Crystal & Space group & Case & Functional & Result \\
\hline
Ba2Cu3O5(010) & #71 & 5.9 Å film & r²SCAN & mean density of states in a window of roughly ±0.2 eV centred on EF 0.519 states/eV per atom \\
Sc2Pt2Ga(100) & #71 & 4.2 Å film & optB88-vdW & electron work function 4.1 eV \\